Computed values

We ran DFT-PBEsol on HfNb3O8 [C2/m] and found that its DOS within ~0.4 eV of EF is 0.539 states/eV per atom.